Computed values

According to r2SCAN, a La–B defect pair (LaHf–BSi) in hafnon (HfSiO$_{4}$) (charge -1, Cs symmetry, local vibrational mode: the 2nd highest of 2, mostly of atoms other than the defect's B, in a phonon gap) (remark: its lab check passed, but had no case like this; may lie within the host's longitudinal optical band) has a ¹¹B→¹⁰B isotope shift of the harmonic frequency for the defect's B atom of 2.7 cm^-1.
At the r2SCAN level, a Si–Fe defect pair (SiGa–FeGa) in hexagonal GaN (charge 0, C1 symmetry, local vibrational mode: the 7th highest of 8, in a phonon gap) (remark: its lab check passed, but had no case like this) shows a change in harmonic wavenumber when the defect's silicon-28 atom is replaced by silicon-30 of -5.8 cm^-1.
At the r2SCAN level, a H–C defect pair (H$_{\mathrm{i}}$–C$_{\mathrm{O}}$) in o-HfO$_{2}$ in Pca2$_{1}$ (charge +1, at a 3-fold site of O, C1 symmetry, local vibrational mode: the highest of 4, mainly a stretch of C-H) shows a H→D isotope shift of the defect's harmonic vibrational frequency of -817.6 cm^-1, a harmonic frequency ratio r = ω(H)/ω(D) for deuterium substitution of the defect's hydrogen of 1.365 and a ¹²C→¹³C isotope shift of the harmonic frequency for the defect's C atom of -8.2 cm^-1.
At the r2SCAN level, an O–O defect pair (OP–OP) in zinc-blende InP (charge +2, C2v symmetry, local vibrational mode: the 2nd highest of 6, shared by the defect's O and O) (remark: the structure may be metastable in r2SCAN) shows a harmonic wavenumber shift Δν̃ of the doubly ¹⁸O-labeled defect relative to the ¹⁶O/¹⁶O defect of -19.3 cm^-1.
According to r2SCAN, a Re–C defect pair (ReMo–CS) in 2H-MoS$_{2}$ in P6$_{3}$/mmc (2H polytype, at the measured lattice, charge 0, Cs symmetry, local vibrational mode: the 2nd highest of 3) has a ¹²C→¹³C isotope shift of the harmonic frequency for the defect's C atom of -22.0 cm^-1.
At the r2SCAN level, a Zr–Si defect pair (ZrLa–SiLa) in hexagonal La$_{2}$O$_{3}$ in P$\bar{3}$m1 (charge +2, C1 but nearly Cs symmetry, local vibrational mode: the 3rd highest of 4 found about its light atoms, mainly a stretch of O-Si) (remark: its lab check passed, but had no case like this) shows a change in harmonic wavenumber when the defect's silicon-28 atom is replaced by silicon-30 of -4.9 cm^-1 and a ¹⁶O → ¹⁸O isotope shift of the harmonic frequency for an O atom 1.67 Å from the defect Si atom of -28.3 cm^-1.
According to r2SCAN, a Ga–B defect pair (GaMg–BMg) in rock-salt MgO (charge 0, Cs symmetry, local vibrational mode: the highest of 3, an asymmetric O-B-O stretch) (remark: its lab check passed, but had no case like this) has a ¹¹B→¹⁰B isotope shift of the harmonic frequency for the defect's B atom of 40.8 cm^-1.
At the r2SCAN level, an O–H defect pair (O$_{\mathrm{i}}$–H$_{\mathrm{i}}$) in bixbyite Y$_{2}$O$_{3}$ (charge +1, C1 symmetry, local vibrational mode: the 2nd highest of 4, a bend or wag of H across its bond to O) (remark: the structure may be metastable in r2SCAN) shows a H→D isotope shift of the defect's harmonic vibrational frequency of -260.0 cm^-1, a harmonic frequency ratio r = ω(H)/ω(D) for deuterium substitution of the defect's hydrogen of 1.368 and a ¹⁶O → ¹⁸O isotope shift of the harmonic frequency for an O atom 0.99 Å from the defect H atom of -1.2 cm^-1.